## elementary step HCHO* → HCO* + H* on Cl-covered Ru(0001) with 5.9 preadsorbed Cl atoms per nm², A = 1.02 nm²
r2SCAN+rVV10//rev-vdW-DF2 results
remark: the same calculation in rev-vdW-DF2 missed its lab check on clean surfaces' barriers; any barrier to entering the layer is left out
transition-state energy referenced to the vapor-phase reactant: -0.88 eV

## the aqueous cleavage of the Sn-O bond of SnF3-OSn(OH)3 (a cluster model of SnO2) by water, 3 further explicit waters, in pure water, hydrolysis
r2SCAN-D4/SMD//B3LYP-D4 results
remark: this method missed its lab check; includes the metal's uptake of water; the metal may hold too few waters; forms with a further bridge, which can be much lower, were left out
ΔG of the reactant complex vs. separated reactants (25 °C): -185.4 kJ/mol
G(TS) − ΣG(isolated reactants) for Sn–O bond cleavage at 25 °C: -118.3 kJ/mol
Gibbs free energy of the product complex relative to the separated reactants at 25 °C: -154.8 kJ/mol

## Ti/Ni(111) (single adatom, 1.5% biaxial tensile strain)
RPBE results
adatom–Ni bond length (shortest) at the most stable site: 2.22 Å
Δz from the clean surface's topmost atom, at the most stable binding site: 1.59 Å
net atomic charge from Bader analysis at the most stable site: 1.04 e
magnitude of the Hirshfeld atomic spin population N↑ − N↓ of the adatom at the minimum-energy site: 0.40 Bohr magnetons
hcp-site energy referenced to the fcc site: -0.101 eV

## B1 MgO with 4 substitutional Be on the Mg sublattice per 16-formula-unit supercell, one quasi-random cell, (001) film clamped to the lattice of NbN, space group P1, pseudocubic axes a ≤ b, single domain at 0 K and fixed strain
GGA-PBEsol results
remark: the same calculation in r2SCAN+rVV10 missed its lab check; the rock-salt cell is far from its ideal form; the film keeps a shear from its dopants' order; r2SCAN+rVV10 misses the rise in permittivity seen in real (Be,Mg)O films
out-of-plane static dielectric constant: 8.39
static κ along the a axis: 9.45
c-axis static κ: 8.38

## ZrSiO₄ (space group I4₁/amd, no. 141), Y–F defect pair (Y(Zr)–F(O)), charge +1, spin 1/2, about C1 symmetry, nucleus: F with 1 Si at 1.66 Å, 1 Y at 2.34 Å and 1 Zr at 2.57 Å, part of the defect, 3.02 Å from the atom with the most spin
PBEsol on HSE06 geometries results
remark: in a test radical the isotropic part was over 25% off the all-electron value
isotropic ¹⁹F hyperfine coupling constant: -2.12 MHz
¹⁹F dipolar hyperfine coupling T (A∥ = A_iso + 2T): 3.08 MHz

## amorphous Ga-Zn-O with Ga:Zn = 2:1, O atom (bonded to 1 Ga and 2 Zn; 2.84 Å from the defect) at an O vacancy holding one H (charge +1; as H on metal; the missing O was bonded to 2 Ga and 1 Zn; nearest metals Ga at 1.9 Å, Zn at 2.0 Å, Ga at 2.5 Å, Ga at 2.5 Å and Zn at 3.5 Å)
r²SCAN results
remark: not checked against measurements; a learned potential made the glass; includes a lasting rearrangement of the glass; without the cell's charged background, about 0.2 eV higher per unit of positive charge; with the core hole its sign may differ
initial-state O 1s binding energy relative to the average for oxygen in the defect-free film: -0.65 eV
O 1s binding energy shift in the initial-state approximation, relative to the same atom without the defect: 0.23 eV

## H-doped MgZnO₂ (Pmc2₁) with 1.56% of the O sites replaced by H (6.6×10²⁰ cm⁻³), ordered alloy, periodic array of neutral dopants, site beside 2 Mg and 2 Zn, at the undoped r2SCAN lattice, site symmetry m, no spin-orbit coupling
TASK on r2SCAN geometries results
remark: not checked against measurements; another form is close in energy, and other methods may prefer it
dopant-induced VB edge shift (host-core reference): -0.012 eV
Bloch character retained by the valence band edge: 92 %
fraction of the valence band edge state on hydrogen: 0.0 %
change in CBM energy due to doping, with the host atom cores as reference: 0.035 eV
Bloch character retained by the conduction band edge: 98 %
fraction of the conduction band edge state on hydrogen: 1.1 %

## amorphous phase of In-Ga-Zn-O with 1:1:4 cation stoichiometry, Zn atom (bonded to 5 O; 2.80 Å from the defect) at an O vacancy holding two H (charge +2; as one H on metal and a hydroxyl; the missing O was bonded to 2 In and 2 Zn; nearest metals In at 1.9 Å, Zn at 2.1 Å, Zn at 2.2 Å, Ga at 3.1 Å and In at 3.2 Å)
r²SCAN results
remark: not checked against measurements; a learned potential made the glass; without the cell's charged background, about 0.2 eV higher per unit of positive charge; with the core hole its sign may differ
initial-state Zn 1s binding energy relative to the average for zinc in the defect-free film: -0.09 eV
Zn 1s binding energy shift in the initial-state approximation, relative to the same atom without the defect: 0.48 eV

## H-terminated Ge(111) (one H per surface Ge atom), etch step (*Ge)GeH2F + HCl(g) → *GeH + GeH2ClF(g) (HCl breaking the last Ge-Ge back bond), in-plane cell area of 1.25 nm²
transition-state theory on HSE06-D3(BJ)//r2SCAN+rVV10 with a ωB97M-V cluster correction results
remark: r2SCAN+rVV10 missed its lab check on barriers
log10 of the reaction rate per free site in s⁻¹ from the gas phase at 1 Torr and 25 °C: -20.1
log10 of the reaction rate per free site in s⁻¹ from the gas phase at 1 Torr and 250 °C: -10.3
log10 of the reaction rate per free site in s⁻¹ from the gas phase at 1 Torr and 600 °C: -5.0
log10 of the rate constant in s⁻¹ for reaction from the adsorbed state at 25 °C: -15.5
log10 of the rate constant in s⁻¹ for reaction from the adsorbed state at 250 °C: -3.7
log10 of the rate constant in s⁻¹ for reaction from the adsorbed state at 600 °C: 2.5

## Li/Sc co-doped rocksalt ZnO with 8.33% Li and 8.33% Sc on the cation sites, zero stress, one Zn₄₀Li₄Sc₄O₄₈ special quasirandom structure (SQS)
r2SCAN+rVV10 results
average Bader charge of Zn: 1.33 e
average Bader charge of Sc: 2.06 e
average Bader charge of Li: 0.90 e
average Bader charge of O: -1.36 e

## dangling bond of Ge3≡Ge• type near the Ge(001)/SiO₂ interface, 1.1 Å into the Ge from interface 2, total charge 0, reaction: Ge• + H2O → Ge-OH + H
r2SCAN+rVV10 + transition-state theory with a kT/h prefactor results
remark: one path at one site in one model; the released atom ends up bonded, not free; a higher saddle may be missing; not checked against measurements
log10(k_f/s⁻¹) with zero-point energy correction at 125 °C: -6.9
log10(k_f/s⁻¹) with zero-point energy correction at 400 °C: 1.4
log10(k_rev/s⁻¹) with zero-point energy correction at 125 °C: 4.9
log10(k_rev/s⁻¹) with zero-point energy correction at 400 °C: 8.4

## amorphous phase of In-Ga-Zn-O with 3:1:2 cation stoichiometry, O atom (bonded to 2 In and 1 Zn; 2.72 Å from the defect) at an O vacancy holding two H (charge 0; as two H on metals; the missing O was bonded to 2 In, 1 Ga and 1 Zn; nearest metals In at 2.0 Å, In at 2.2 Å, Ga at 2.3 Å, Zn at 2.8 Å and Ga at 3.3 Å)
HSE06 on r2SCAN geometries results
remark: such values missed their lab check; a learned potential made the glass; includes a lasting rearrangement of the glass
¹⁷O quadrupolar coupling constant C_Q: 5.05 MHz

## amorphous In-Ga oxide (In:Ga = 1:2), In atom (bonded to 5 O; 3.76 Å from the defect) at an O vacancy holding one H (charge -1; as H on metal; the missing O was bonded to 3 In and 1 Ga; nearest metals Ga at 1.8 Å, In at 2.2 Å, In at 2.4 Å, In at 2.7 Å and Ga at 2.8 Å)
r²SCAN results
remark: such values missed their lab check, which had only other elements; a learned potential made the glass; metals trap two of the electrons, and in HSE06 such forms are almost never as stable as charge +1; includes a lasting rearrangement of the glass
indium-115 quadrupolar coupling C_Q: -231 MHz
quadrupolar asymmetry: 0.89

## rutile GeO₂, As–As defect pair (As(Ge)–As(Ge)), net charge 0 e
r²SCAN results
mean QTAIM charge q(Ge) of 2 atoms 4.4 Å from the centre of the defect: 2.58 e

## near-interface N-Si2 dangling bond in the Si₃N₄/Si(001) system, 3.3 angstroms inside the Si₃N₄ (amorphous) from interface 2
HSE results
remark: one site in one model; one charge is only metastable; the glass itself may hold the carrier; this method missed its lab check
+1/0 CTL with respect to the VBM of Si: -0.72 eV

## amorphous phase of In-Ga-Zn-O with 1:2:1 cation stoichiometry, O atom (bonded to 1 In, 1 Ga and 1 Zn; 2.53 Å from the defect) at interstitial H (charge -1; as a hydroxyl; nearest metals Ga at 2.3 Å, Ga at 2.3 Å, Zn at 2.8 Å, Zn at 3.0 Å and In at 3.0 Å)
r²SCAN results
remark: such values missed their lab check; a learned potential made the glass; metals trap two of the electrons, and in HSE06 such forms are almost never as stable as charge +1; includes a lasting rearrangement of the glass
¹⁷O quadrupolar coupling constant C_Q: 5.20 MHz
quadrupolar asymmetry: 0.15